Calculated properties

r²SCAN predicts that a Pt substitutional on Al (Pt_{Al}) in rhombohedral AlF3 (remark: this charge state isn't settled) has a shortest Pt–F bond length, q = -2 of 1.95 angstrom, a magnitude of the Pt displacement from its lattice site for defect charge -2 of 1.06 angstrom, a shortest Pt–F bond length, q = -3 of 1.98 angstrom and a magnitude of the Pt displacement from its lattice site for defect charge -3 of 1.27 angstrom.